CdSb4Te7 (space group P-3m1, no. 164) | r2SCAN+rVV10 (remark: doubtful: the gap is so narrow that the bands may be inverted) | effective mass of electrons 0.16 m₀
ZrS3 (space group P2_1/m, no. 11) | HSE06+D3 | effective mass of electrons 0.71 m₀
InGa3Al2N6 (space group C222) | TASK | effective mass of electrons 0.23 m₀
ZrPt2Se6 (space group C2/m), -2.4% biaxial strain in the (001) plane | r2SCAN+D3(BJ) (remark: doubtful) | effective mass of electrons 0.44 m₀
C10H4Cl2N4S4 (space group P2_1/c, no. 14) | LDA (remark: doubtful) | effective mass of electrons 0.93 m₀
Ba4Au2SbP (space group P2/m, no. 10) | r2SCAN | effective mass of electrons 0.29 m₀
BAlN2 (space group Pca21) | GLLB-SC | effective mass of electrons 0.57 m₀
Cs3SO4H (space group P-43m, no. 215), uniaxial strain ε = +2% along [111] | TASK | effective mass of electrons 0.61 m₀
ZnHF (space group Pmn2_1, no. 31), with the lattice vectors of MgHF | r2SCAN | effective mass of electrons 0.34 m₀
MgCuAlTe3 (space group Cm, no. 8) | r2SCAN (remark: doubtful) | effective mass of electrons 0.19 m₀
C8H6Te2 (space group P2_1/c, no. 14) | HSE06+D3 (remark: doubtful: the result may have an error that comes from the set-up or the analysis) | effective mass of electrons 2.10 m₀
C10H5ClF2N2OS (space group P-1) | rVV10 (remark: doubtful) | effective mass of electrons 3.59 m₀
BeCdHgSe3 (space group P3m1, no. 156) | PBEsol (remark: doubtful: the gap is so narrow that the bands may be inverted) | effective mass of electrons 0.04 m₀
HfZrSeO5 (space group Pm, no. 6), -1.5% strain along the [010] axis, no transverse cell relaxation | r2SCAN+D3(BJ) | effective mass of electrons 0.54 m₀
CsOsF6 (space group R-3m, no. 166) | PBEsol | effective mass of electrons 4.89 m₀
NaTlAu2I4 (space group I222, no. 23) | LDA | effective mass of electrons 0.85 m₀
In2Ge2O7 (space group Fd-3m, no. 227), (111) biaxial strain, ε_∥ = +1.5%, ε_⊥ = 0 | r2SCAN | effective mass of electrons 0.20 m₀
In2PbS5 (space group P1), on the lattice of In2SnS5 | TM | effective mass of electrons 0.33 m₀
SrAgAuSiTe3Se (space group P1, no. 1) | TASK | effective mass of electrons 0.49 m₀
As2S3 (space group P-1, no. 2) | rev-vdW-DF2 | effective mass of electrons 0.61 m₀
Ga2Al3AsSb4 (space group Cm, no. 8), uniaxial strain ε = -2% along [010] | PBEsol | effective mass of electrons 0.06 m₀
SrNiSb2O6 (space group R3) | r2SCAN | effective mass of electrons 1.89 m₀
MgSb2O6 (space group P-31m, no. 162) | PBEsol | effective mass of electrons 0.30 m₀
alpha-CuGaO2, +1.5% strain along the [11-20] axis, no transverse cell relaxation | HSE06 | effective mass of electrons 0.46 m₀